1. rhombohedral GeSeSnTe (space group R3m, No. 160): PW91 conduction-band effective mass 0.27 m₀
2. monoclinic MgO2Zn (space group Cm, No. 8), under biaxial strain of +2% in the (010) plane: GGA-PBEsol longest center-to-vertex distance in the O coordination polyhedron 2.005 Å, lattice strain Δd/d0 of the (010) planes -1.976 %